Formula  Symmetry  Method  Result
L21 MnCo2As  -  r2SCAN  first-neighbor distance r(Co–As) 2.48 Å; first-neighbor distance r(Mn–Co) 2.48 Å
CaMo3(BO3)4  C2, #5  HSE06  calculated direct gap E_g^dir 0.91 eV